First-principles data

Within HSE06 on r²SCAN geometries, an O atom (bonded to 1 In, 2 Ga and 1 Zn; 2.57 Å from the defect) at an O vacancy holding one H (charge +1; as H on metal; the missing O was bonded to 3 In and 1 Zn; nearest metals In at 2.1 Å, In at 2.1 Å, In at 2.5 Å, Zn at 2.7 Å and Ga at 3.1 Å) in a-InGaZnO₄ (cooling rate 3 K/ps) (remark: such values missed their lab check; a learned potential made the glass) is found to have a ¹⁷O C_Q of 1.97 MHz.
Within HSE06 on r²SCAN geometries, an O atom (bonded to 3 Ga; 3.91 Å from the defect) at an O vacancy holding one H (charge +1; as H on metal; the missing O was bonded to 4 Ga; nearest metals Ga at 1.8 Å, Ga at 2.1 Å, Ga at 2.2 Å, Ga at 2.3 Å and Ga at 3.4 Å) in amorphous Ga₂O₃ (a-Ga₂O₃) (remark: such values missed their lab check; a learned potential made the glass) is found to have a ¹⁷O C_Q of 6.10 MHz.
Within HSE06 on r²SCAN geometries, an O atom (bonded to 2 In and 1 Ga; 3.68 Å from the defect) at an O vacancy holding one H (charge -1; as H on metal; the missing O was bonded to 1 In, 1 Ga and 2 Zn; nearest metals Ga at 1.7 Å, Zn at 2.1 Å, In at 2.5 Å, Zn at 2.9 Å and Zn at 3.5 Å) in amorphous In-Ga-Zn oxide (In:Ga:Zn = 4:2:3) (remark: such values missed their lab check; a learned potential made the glass; it may ionize in a larger cell; metals trap two of the electrons, and in HSE06 such forms are almost never as stable as charge +1) is found to have a ¹⁷O C_Q of -4.34 MHz.
Within HSE06 on r²SCAN geometries, an O atom (bonded to 1 Ga and 2 Zn; 2.84 Å from the defect) at an O vacancy holding one H (charge -1; as H on metal; the missing O was bonded to 3 Ga; nearest metals Ga at 1.8 Å, Ga at 1.9 Å, Ga at 2.3 Å, Zn at 3.1 Å and Zn at 3.2 Å) in amorphous oxide of Ga and Zn in the atomic ratio 1:1 (remark: such values missed their lab check; a learned potential made the glass; metals trap two of the electrons, and in HSE06 such forms are almost never as stable as charge +1) is found to have a ¹⁷O C_Q of 4.44 MHz.
Within HSE06 on r²SCAN geometries, an O atom (bonded to 1 In and 3 Zn; to 1 In and 4 Zn without the defect; 2.94 Å from the defect) at interstitial H (charge +1; as a hydroxyl; nearest metals Zn at 2.5 Å, In at 2.6 Å, Zn at 2.6 Å, Zn at 2.6 Å and Zn at 2.6 Å) in amorphous oxide of In and Zn in the atomic ratio 1:3 (remark: such values missed their lab check; a learned potential made the glass) is found to have a ¹⁷O C_Q of 3.91 MHz.
Within r²SCAN, an O atom (bonded to 2 In and 2 Zn; to 2 In, 1 Ga and 1 Zn without the defect; 3.09 Å from the defect) at interstitial H (charge -1; as H on metal; nearest metals In at 1.8 Å, In at 2.5 Å, In at 2.9 Å, Zn at 3.3 Å and Zn at 3.5 Å) in a-InGaZnO (In:Ga:Zn = 4:1:1) (remark: such values missed their lab check; a learned potential made the glass; usually not the lowest form at this charge; includes a lasting rearrangement of the glass) is found to have a ¹⁷O C_Q of -2.67 MHz and a quadrupolar asymmetry parameter η_Q of 0.86.
An O atom (bonded to 2 In and 2 Zn; 3.67 Å from the defect) at interstitial H (charge -1; as a hydroxyl; nearest metals Zn at 2.1 Å, In at 2.4 Å, Zn at 2.5 Å, Zn at 2.6 Å and Zn at 2.9 Å) in amorphous In-Ga-Zn oxide (In:Ga:Zn = 5:1:6) was studied in r²SCAN (remark: such values missed their lab check; a learned potential made the glass; the structure isn't a minimum in HSE06; it may ionize in a larger cell; metals trap two of the electrons, and in HSE06 such forms are almost never as stable as charge +1; includes a lasting rearrangement of the glass), where its ¹⁷O C_Q equals 2.28 MHz and its quadrupolar asymmetry parameter η_Q equals 0.62.
An O atom (bonded to 3 In at 2.04 to 2.09 Å) in amorphous In₂O₃ (a-In₂O₃) (quenched structure 1, no defects) was studied in HSE06 on r²SCAN geometries (remark: such values missed their lab check; a learned potential made the glass), where its ¹⁷O C_Q equals 3.99 MHz.
Within LAK on r²SCAN geometries, an O atom (bonded to 1 In, 2 Ga and 1 Zn; 3.53 Å from the defect) at interstitial H (charge -1; as a hydroxyl; nearest metals Ga at 2.5 Å, Ga at 2.6 Å, Ga at 2.9 Å, Ga at 3.0 Å and Zn at 3.2 Å) in a-InGaZnO (In:Ga:Zn = 1:2:1) (remark: such values missed their lab check; a learned potential made the glass; metals trap two of the electrons, and in HSE06 such forms are almost never as stable as charge +1) is found to have a ¹⁷O C_Q of -2.50 MHz.
Within LAK on r²SCAN geometries, an O atom (bonded to 3 Ga; 3.57 Å from the defect) at interstitial H (charge +1; as a hydroxyl; nearest metals In at 2.4 Å, Ga at 2.5 Å, Ga at 2.6 Å, Ga at 2.8 Å and Ga at 3.0 Å) in amorphous In-Ga-Zn oxide (In:Ga:Zn = 1:4:1) (remark: such values missed their lab check; a learned potential made the glass) is found to have a ¹⁷O C_Q of 3.70 MHz.
An O atom (bonded to 1 In and 2 Ga; 3.32 Å from the defect) (the higher in coupling of 2 such) at an O vacancy (charge +2; the missing O was bonded to 2 In and 1 Ga; nearest metals In at 2.1 Å, In at 2.7 Å, Ga at 3.0 Å, Ga at 3.1 Å and Ga at 3.2 Å) in amorphous oxide of In and Ga in the atomic ratio 1:1 was studied in HSE06 on r²SCAN geometries (remark: such values missed their lab check; a learned potential made the glass; includes a lasting rearrangement of the glass), where its ¹⁷O C_Q equals 5.77 MHz.
Within HSE06 on r²SCAN geometries, an O atom (bonded to 2 In, 1 Ga and 1 Zn; 3.33 Å from the defect) at an O vacancy (charge +2; the missing O was bonded to 1 In, 1 Ga and 2 Zn; nearest metals Zn at 2.6 Å, Zn at 2.9 Å, Ga at 3.1 Å, In at 3.1 Å and In at 3.4 Å) in a-InGaZnO (In:Ga:Zn = 3:1:2) (remark: such values missed their lab check; a learned potential made the glass; includes a lasting rearrangement of the glass) is found to have a ¹⁷O C_Q of -2.45 MHz.
An O atom (bonded to 2 In and 1 Ga; 3.76 Å from the defect) at an O vacancy (charge +2; the missing O was bonded to 3 In; nearest metals In at 2.3 Å, In at 2.5 Å, In at 2.6 Å, In at 2.6 Å and Ga at 3.5 Å) in amorphous In-Ga oxide (In:Ga = 3:1) was studied in HSE06 on r²SCAN geometries (remark: such values missed their lab check; a learned potential made the glass), where its ¹⁷O C_Q equals -3.83 MHz.
Within LAK on r²SCAN geometries, an O atom (bonded to 2 Ga and 1 Zn; 3.90 Å from the defect) at interstitial H (charge +1; as a hydroxyl; nearest metals Zn at 2.2 Å, Zn at 2.4 Å, Zn at 2.4 Å, Ga at 2.6 Å and Zn at 2.8 Å) in amorphous In-Ga-Zn oxide (In:Ga:Zn = 1:3:6) (remark: such values missed their lab check; a learned potential made the glass; includes a lasting rearrangement of the glass) is found to have a ¹⁷O C_Q of 4.64 MHz.
An O atom (bonded to 3 Ga; 3.74 Å from the defect) at interstitial H (charge -1; as a hydroxyl; nearest metals Ga at 2.6 Å, Ga at 2.6 Å, In at 2.8 Å, Ga at 3.1 Å and Ga at 3.1 Å) in amorphous oxide of In and Ga in the atomic ratio 1:5 was studied in r²SCAN (remark: such values missed their lab check; a learned potential made the glass; metals trap two of the electrons, and in HSE06 such forms are almost never as stable as charge +1), where its ¹⁷O C_Q equals 3.72 MHz and its quadrupolar asymmetry parameter η_Q equals 0.67.
An O atom (bonded to 1 In, 1 Ga and 1 Zn at 1.82 to 2.06 Å) in a-InGaZnO (In:Ga:Zn = 2:1:2) (quenched structure 1, no defects) was studied in LAK on r²SCAN geometries (remark: such values missed their lab check; a learned potential made the glass; the sign means little, as η is near 1), where its ¹⁷O C_Q equals 4.61 MHz.
An O atom (bonded to 1 Ga and 3 Zn; 2.69 Å from the defect) at an O vacancy (charge +2; the missing O was bonded to 3 Ga and 1 Zn; nearest metals Ga at 2.1 Å, Ga at 2.3 Å, Ga at 2.8 Å, Zn at 2.9 Å and Ga at 3.1 Å) in amorphous oxide of Ga and Zn in the atomic ratio 5:1 was studied in LAK on r²SCAN geometries (remark: such values missed their lab check; a learned potential made the glass; includes a lasting rearrangement of the glass), where its ¹⁷O C_Q equals -2.61 MHz.
An O atom (bonded to 3 In and 1 Zn at 2.04 to 2.28 Å) in amorphous oxide of In and Zn in the atomic ratio 1:1 (quenched structure 3, no defects) was studied in LAK on r²SCAN geometries (remark: such values missed their lab check; a learned potential made the glass), where its ¹⁷O C_Q equals -1.91 MHz.
Within r²SCAN with semicore states, an O atom (bonded to 1 In, 1 Ga and 1 Zn at 1.87 to 2.02 Å) in a-InGaZnO (In:Ga:Zn = 2:2:1) (quenched structure 4, no defects) (remark: such values missed their lab check; a learned potential made the glass) is found to have a ¹⁷O C_Q of 5.42 MHz.
Within LAK on r²SCAN geometries, an O atom (bonded to 1 In, 1 Ga and 1 Zn; 2.88 Å from the defect) at an O vacancy holding one H (charge -1; as H on metal; the missing O was bonded to 2 Ga and 1 Zn; nearest metals Zn at 1.9 Å, Ga at 2.0 Å, Ga at 2.7 Å, Ga at 3.2 Å and In at 3.4 Å) in a-InGaZnO (In:Ga:Zn = 1:3:2) (remark: such values missed their lab check; a learned potential made the glass; metals trap two of the electrons, and in HSE06 such forms are almost never as stable as charge +1) is found to have a ¹⁷O C_Q of 3.41 MHz.
Within LAK on r²SCAN geometries, an O atom (bonded to 2 In and 2 Zn; 3.97 Å from the defect) at interstitial H (charge -1; as H on metal; nearest metals Zn at 1.6 Å, In at 2.1 Å, In at 3.1 Å, In at 3.6 Å and Zn at 3.6 Å) in amorphous In-Zn oxide (In:Zn = 2:1) (remark: such values missed their lab check; a learned potential made the glass; usually not the lowest form at this charge) is found to have a ¹⁷O C_Q of 2.61 MHz.
Within HSE06 on r²SCAN geometries, an O atom (bonded to 1 In, 1 Ga and 1 Zn; to 1 In, 1 Ga and 2 Zn without the defect; 2.38 Å from the defect) at interstitial H (charge -1; as H on metal; nearest metals Ga at 1.5 Å, Ga at 1.9 Å, Ga at 3.1 Å, Ga at 3.6 Å and In at 3.8 Å) in a-InGaZnO (In:Ga:Zn = 2:3:1) (remark: such values missed their lab check; a learned potential made the glass; usually not the lowest form at this charge; includes a lasting rearrangement of the glass) is found to have a ¹⁷O C_Q of 6.22 MHz.
An O atom (bonded to 2 In and 1 Ga; 3.00 Å from the defect) at an O vacancy holding one H (charge -1; as H on metal; the missing O was bonded to 3 In; nearest metals In at 1.8 Å, In at 1.9 Å, In at 2.1 Å, Ga at 3.5 Å and In at 3.7 Å) in a-InGaZnO (In:Ga:Zn = 3:1:1) was studied in r²SCAN (remark: such values missed their lab check; a learned potential made the glass; it may ionize in a larger cell; metals trap two of the electrons, and in HSE06 such forms are almost never as stable as charge +1), where its ¹⁷O C_Q equals 5.30 MHz and its quadrupolar asymmetry parameter η_Q equals 0.61.
An O atom (bonded to 2 In and 2 Zn; 2.77 Å from the defect) at an O vacancy (charge +2; the missing O was bonded to 3 In and 1 Zn; nearest metals In at 2.4 Å, Zn at 2.5 Å, In at 2.6 Å, In at 2.6 Å and In at 3.4 Å) in amorphous In-Ga-Zn oxide (In:Ga:Zn = 2:1:1) was studied in LAK on r²SCAN geometries (remark: such values missed their lab check; a learned potential made the glass), where its ¹⁷O C_Q equals -1.55 MHz.